Calculated properties

rhombohedral Al1 O6 Sc2 V1 (R3), N incorporated on the O sublattice (N_O) (site 2 of 2), 16.7% N doping
functional: LDA
net spin magnetisation per cell: 1 μB
maximum local spin moment: 0.897 μB

4H-zinc(II) sulfide, C incorporated on the S sublattice (CS) (site 1 of 2), sublattice concentration 1/16
functional: r²SCAN+D3(BJ)-ATM
remark: doubtful: the moment doesn't fit the electron count, so bands are partly filled on this k-mesh
net spin magnetisation per cell: 1.748 μB
maximum local spin moment: 0.751 μB

FeSi2 (Cmce), Zn substituting for Si (site 1 of 2), 1 in 16
functional: r²SCAN
net spin magnetisation per cell: 2 μB
maximum local spin moment: 1.402 μB

Mo2V2S7Se (P3m1), neutral Mo-on-V antisite (next to 6 S), 36-atom cell
functional: HISS
net spin magnetisation per cell: 5.012 μB
maximum local spin moment: 1.279 μB

rhombohedral B2 K1 O6 Sb1 (R3̄), Mo incorporated on the Sb sublattice (MoSb), sublattice concentration 1/4
functional: GGA-PBEsol
net spin magnetisation per cell: 1 μB
maximum local spin moment: 0.574 μB

Tl2Cr2PbO8 (R-3m), Co substituting for Cr, 1 in 4
functional: r²SCAN
net spin magnetisation per cell: 1 μB
maximum local spin moment: 0.434 μB

CdSnO3 (R3c), neutral F interstitial, 40-atom cell
functional: r²SCAN
net spin magnetisation per cell: 1 μB
maximum local spin moment: 0.325 μB

tetragonal K4 O5 Rh1 (I4), Pd incorporated on the Rh sublattice (PdRh), sublattice concentration 1/4
functional: AM05
remark: doubtful: the moment doesn't fit the electron count, so bands are partly filled on this k-mesh
net spin magnetisation per cell: 10.7 μB
maximum local spin moment: 1.292 μB

MgZn3O4 (Pmc21), N substituting for O (site 3 of 4), 1 in 16
functional: PBEsol+U
net spin magnetisation per cell: 1.001 μB
maximum local spin moment: 0.444 μB

15R-silicon carbide (R3m), Ir incorporated on the Si sublattice (IrSi) (site 2 of 5), sublattice concentration 1/20
functional: OFR2
remark: doubtful
net spin magnetisation per cell: 0.219 μB
maximum local spin moment: 0.094 μB

PdSiS3 (C2/m), Au substituting for Pd, 1 in 6
functional: r²SCAN+rVV10
net spin magnetisation per cell: 1 μB
maximum local spin moment: 0.313 μB

trigonal Ba1 Mn1 O8 S2 (P321), neutral Mn antisite on the S site (MnS), 36-atom supercell
functional: LDA+U
net spin magnetisation per cell: 16 μB
maximum local spin moment: 4.458 μB

orthorhombic As1 La1 S1 (Pnma), neutral As antisite on the S site (AsS), 48-atom supercell
functional: AM05
net spin magnetisation per cell: 1 μB
maximum local spin moment: 0.366 μB

triclinic F3 Ge3 O4 P1 (P1), neutral interstitial F (Fᵢ), 33-atom supercell
functional: r²SCAN
net spin magnetisation per cell: 1 μB
maximum local spin moment: 0.211 μB

Ca4O3F2 (C2/m), N substituting for O (6-fold site), 1 in 9
functional: GGA-PBEsol
net spin magnetisation per cell: 1 μB

monoclinic O4 V1 Zr1 (C2/m), neutral Zr vacancy defect (Va_Zr), 36-atom supercell
functional: r²SCAN
net spin magnetisation per cell: 2 μB
maximum local spin moment: 0.751 μB